As3La4Se (#13)
functional: HSE06
D(E) averaged from about 0.4 eV below to about 0.4 eV above EF: 0.233 states/eV per atom

WMo9Ge4Si2 (P1), neutral W-on-Mo antisite (site 2 of 8), 32-atom cell
functional: r2SCAN
D(E) averaged from about 0.4 eV below to about 0.4 eV above EF: 0.598 states/eV per atom

GaSi2Ta5 (#69), Sn_Ga center, 1 in 4
functional: N12
D(E) averaged from about 0.4 eV below to about 0.4 eV above EF: 0.315 states/eV per atom

AuBr4K2 (#123), Au_Br^{0} center, 28-atom cell
functional: OFR2
D(E) averaged from about 0.4 eV below to about 0.4 eV above EF: 0.183 states/eV per atom

NZnZr6 (#2), Bi_Zr center (13-fold site), 1 in 18
functional: r2SCAN
D(E) averaged from about 0.4 eV below to about 0.4 eV above EF: 0.715 states/eV per atom

SrCa3Zn2 (P4mm), Au substituting for Zn (next to 4 Ca and 4 Sr), 1 in 8
functional: r²SCAN+D3(BJ)-ATM+SOC
D(E) averaged from about 0.4 eV below to about 0.4 eV above EF: 0.770 states/eV per atom

AsB6N3P2 (#156), P_B^{0} center (site 5 of 6), 48-atom cell
functional: r2SCAN
D(E) averaged from about 0.4 eV below to about 0.4 eV above EF: 0.098 states/eV per atom

BFeNi (#62)
functional: rev-vdW-DF2
D(E) averaged from about 0.4 eV below to about 0.4 eV above EF: 0.666 states/eV per atom
electron spin polarization in an energy window around EF: -41.47 %
largest atomic spin magnetic moment: 2.139 μ_B

CaLa2Zn (#99)
functional: TASK
D(E) averaged from about 0.4 eV below to about 0.4 eV above EF: 1.034 states/eV per atom

Fe2Si3Zr3 (#63)
functional: PBEsol
D(E) averaged from about 0.4 eV below to about 0.4 eV above EF: 0.831 states/eV per atom

ordered Ba2Ga3Al4Si0.5Ge0.5 (#121)
functional: PBEsol
remark: doubtful
D(E) averaged from about 0.4 eV below to about 0.4 eV above EF: 0.238 states/eV per atom

AuCu2Sn3 (#164), In_Sn center (site 2 of 3), 1 in 18
functional: PBEsol
D(E) averaged from about 0.4 eV below to about 0.4 eV above EF: 0.330 states/eV per atom

CoInSc3 (#194), Rh_Co center, 1 in 6
functional: LDA
D(E) averaged from about 0.4 eV below to about 0.4 eV above EF: 0.884 states/eV per atom

SiTa2 (#140), In_Si center, 1 in 8
functional: BEEF-vdW
D(E) averaged from about 0.4 eV below to about 0.4 eV above EF: 0.613 states/eV per atom

CdI2-type PdTe2, Ir_Pd center, 11.1% Ir
functional: LDA
D(E) averaged from about 0.4 eV below to about 0.4 eV above EF: 0.475 states/eV per atom

Au4Sc5Zr (#123), Ag_Au center (site 2 of 2), 1 in 16
functional: r2SCAN
D(E) averaged from about 0.4 eV below to about 0.4 eV above EF: 0.845 states/eV per atom

AlCuV (#107)
functional: r2SCAN
D(E) averaged from about 0.4 eV below to about 0.4 eV above EF: 0.515 states/eV per atom

C5Si4W (#160), vanadium incorporated on the W sublattice, 1 in 4
functional: PBEsol
D(E) averaged from about 0.4 eV below to about 0.4 eV above EF: 0.230 states/eV per atom

ordered Hf0.25Zr0.75SeTe (#8), Sb_Te center (site 4 of 4), 6.25% Sb
functional: rVV10
D(E) averaged from about 0.4 eV below to about 0.4 eV above EF: 0.282 states/eV per atom

AgIrTi4 (#123)
functional: LDA
D(E) averaged from about 0.4 eV below to about 0.4 eV above EF: 0.633 states/eV per atom

ordered Zr0.5Ti0.5SnS4 (#10)
functional: LDA
D(E) averaged from about 0.4 eV below to about 0.4 eV above EF: 0.202 states/eV per atom

YNiGe (Pnma), Ta substituting for Y, 1 in 8
functional: HSE06
D(E) averaged from about 0.4 eV below to about 0.4 eV above EF: 0.362 states/eV per atom

Hf3OZr (#221)
functional: BEEF-vdW
D(E) averaged from about 0.4 eV below to about 0.4 eV above EF: 0.771 states/eV per atom

HfMoN3Zr (#186), Zr_Mo^{0} center, 48-atom cell
functional: r2SCAN
D(E) averaged from about 0.4 eV below to about 0.4 eV above EF: 0.404 states/eV per atom

Ge2La2Pd (#12), Pt_Pd center, 1 in 6
functional: r2SCAN
D(E) averaged from about 0.4 eV below to about 0.4 eV above EF: 0.536 states/eV per atom

BIr (#62), (010) surface plane, 5.7 Å film
functional: r2SCAN
D(E) averaged from about 0.4 eV below to about 0.4 eV above EF: 0.280 states/eV per atom

AlGeLaPb (#156)
functional: PBEsol
D(E) averaged from about 0.4 eV below to about 0.4 eV above EF: 0.483 states/eV per atom
maximum zone-centre vibrational frequency of the computational cell: 281.2 cm-1
ΔH_mix relative to LaAlGe2 (P-3m1) and LaAlPb2 (P-3m1): 55.77 meV per atom

BaIn6Pt4 (#121)
functional: r²SCAN+D3(BJ)-ATM
D(E) averaged from about 0.4 eV below to about 0.4 eV above EF: 0.336 states/eV per atom

CsCl-type FeSi, In_Si center, 1 in 16
functional: WC
remark: doubtful: the average over energy may be far from the value at the Fermi level itself, and can even change the other way
D(E) averaged from about 0.4 eV below to about 0.4 eV above EF: 0.321 states/eV per atom

Cu3Ga4La (#123), V_Ga^{0} center, 32-atom cell
functional: HSEsol
D(E) averaged from about 0.4 eV below to about 0.4 eV above EF: 0.372 states/eV per atom

Hf2Zr3TiN6 (C2/m), V substituting for Hf, 1 in 6
functional: HSE06
remark: doubtful: the cells may be in different spin or electronic states, so their differences needn't come from the stated change
D(E) averaged from about 0.4 eV below to about 0.4 eV above EF: 0.253 states/eV per atom

Fe9Hf2Zr (#166)
functional: r2SCAN
D(E) averaged from about 0.4 eV below to about 0.4 eV above EF: 0.496 states/eV per atom
electron spin polarization in an energy window around EF: -18.06 %
largest atomic spin magnetic moment: 2.621 μ_B